crystal & space group & case & method & density of states within about 0.2 eV of the Fermi level [states/eV per atom] \\
\hline
Nb5Al & Cmmm & (010) surface, 20.4 Å film & DFT-LDA & 1.014 \\
Ca2 Cd1 Pt2 & Immm, no. 71 & (010) slab, film thickness 11.6 Å & r²SCAN+SOC & 0.375 \\